1. tetragonal Cs₄TiSnCl₁₂ (space group P4/mmm, #123): AM05 (remark: doubtful: it includes the strain energy of another functional's geometry) formation energy from the elements -1.6 eV per atom